| Formula | Space group | System | Functional | Remark | Lowest charge state that is stable [e] |
|---|---|---|---|---|---|
| As$_2$Se$_3$ | #12 | aluminum interstitial (Al$_\text{i}$) | HSE06 | a lower state may be missing; this method missed its lab check | 0.00 |
| Ge4Se3S | P-1 | interstitial Co, an ordered alloy | HSE06 | a lower state may be missing; this method missed its lab check | -1 |
| MgZn3Se4 | P-43m | Fe on Mg's site, an ordered alloy | r2SCAN with HSE06 band edges | a charge may not be stable; this method missed its lab check | -1 |
| c-BAs | - | rhodium on the boron site (RhB) | DD-RSH-CAM | - | -1 |
| Al$_7$BN$_8$ | #8 | silicon interstitial (Si$_\text{i}$), an ordered alloy | r2SCAN with HSE06 band edges | a lower state may be missing | -2 |
| 3R-MoS2 | R3m | Sc on Mo's site | DD-RSH-CAM | a charge may not be stable; this method missed its lab check | -3 |
| Al$_8$SbAs$_7$ | #216 | iridium on the aluminum site (IrAl), an ordered alloy, on the 16e site with 3 As + 1 Sb neighbours at a mean 2.49 Å | HSE06 | - | -1 |
| GaAlSb$_2$ | #115 | iridium on the gallium site (IrGa), an ordered alloy | DD-RSH-CAM | - | -1 |
| zinc-blende BP | - | rhodium on the boron site (RhB) | DD-RSH-CAM | - | -1 |
| Zn$_4$SeS$_3$ | #215 | phosphorus on the selenium site (PSe), an ordered alloy | DD-RSH-CAM | a further charge may be stable; this method missed its lab check | -1 |
| GaAl3P4 | P-43m | Pd on Ga's site, an ordered alloy | r2SCAN with HSE06 band edges | - | -2 |
| Ga3AlP4 | P-43m | Pd on Ga's site, an ordered alloy | HSE06 | a charge may not be stable | -3 |
| orthorhombic Sb$_2$Se$_3$ | - | tin on the selenium site (SnSe), on the 4c site with 3 Sb neighbours at a mean 2.87 Å | HSE06 | a further charge may be stable; a charge may not be stable; a lower state may be missing | -2 |